| formula | space group | method | remark | result |
|---|---|---|---|---|
| LaNa2O6I | R-3, No. 148 | DFT (LDA) | - | direction-averaged hole mass m_h (harmonic mean) 2.124 mₑ |
| GaB2N2P | I-4m2, No. 119 | DFT (LDA) | - | direction-averaged hole mass m_h (harmonic mean) 0.342 mₑ |
| ZnAg2GeS4 | I-42m, No. 121 | AM05 | - | direction-averaged hole mass m_h (harmonic mean) 0.307 mₑ |
| CdZn2MgSTe3 | Pm, No. 6 | DFT (r2SCAN) | - | direction-averaged hole mass m_h (harmonic mean) 0.301 mₑ; highest zone-center phonon frequency of the computed cell 331.4 cm⁻¹; mixing energy relative to MgZn3STe3 and MgCd3STe3 in the Pm structure -17.41 meV atom⁻¹ |
| TaBa2KO5 | Immm, No. 71 | r2SCAN+D3(BJ)-ATM | doubtful | direction-averaged hole mass m_h (harmonic mean) 5.559 mₑ |
| HgGaAlTeSe3 | P1 | DFT (PBEsol) | - | direction-averaged hole mass m_h (harmonic mean) 0.259 mₑ; G_VRH 18.99 GPa; Hill Young's modulus E_H 48.15 GPa; highest zone-center phonon frequency of the computed cell 357.9 cm⁻¹; mixing energy relative to HgGaAlTe4 and HgGaAlSe4 in the I-4 structure 6.784 meV atom⁻¹; Poisson's ratio (Voigt–Reuss–Hill average) 0.268 |
| Zr2TiS3H3Br3 | Cm | mTASK | doubtful | direction-averaged hole mass m_h (harmonic mean) 0.982 mₑ |
| Zn2CdBeS4 | I-42m, No. 121 | DFT (LDA) | - | direction-averaged hole mass m_h (harmonic mean) 0.494 mₑ |
| Al5As3Sb2 | Imm2, No. 44 | BEEF-vdW | - | direction-averaged hole mass m_h (harmonic mean) 0.325 mₑ |
| SnAg2MgS4 | P-42m, No. 111 | DFT (PBEsol) | - | direction-averaged hole mass m_h (harmonic mean) 0.275 mₑ; G_VRH 15.66 GPa; Hill Young's modulus E_H 43.26 GPa; elastic stiffness constant C11 72.47 GPa; elastic stiffness constant C12 55.53 GPa |
| Al3BSbAs3 | Amm2, No. 38 | DFT (LDA) | - | direction-averaged hole mass m_h (harmonic mean) 0.230 mₑ; highest zone-center phonon frequency of the computed cell 552.1 cm⁻¹; mixing energy relative to Al3BSb4 and Al3BAs4 in the Amm2 structure -45.52 meV atom⁻¹ |
| BeCdSe2 | I-42d | DFT (PBEsol) | - | direction-averaged hole mass m_h (harmonic mean) 0.353 mₑ; G_VRH 29.01 GPa; Hill Young's modulus E_H 75.63 GPa; elastic stiffness constant C11 95.41 GPa; elastic stiffness constant C12 52.85 GPa |
| I3F | Cmc21 | r2SCAN+D3(BJ) | - | direction-averaged hole mass m_h (harmonic mean) 1.712 mₑ |
| HfSiC2 | P3m1, No. 156 | BLYP | - | direction-averaged hole mass m_h (harmonic mean) 0.934 mₑ |
| AlTaF6 | Fm-3m, No. 225 | DFT (PBEsol) | - | direction-averaged hole mass m_h (harmonic mean) 0.942 mₑ; elastic stiffness constant C11 27.28 GPa; elastic stiffness constant C12 11.77 GPa; elastic stiffness constant C44 -0.10 GPa |
| Au3RbS2 | P-3m1, No. 164 | PBEsol+D3(BJ) | doubtful: it relaxed to a cell whose proportions differ from the given one's by over 8% | direction-averaged hole mass m_h (harmonic mean) 0.308 mₑ |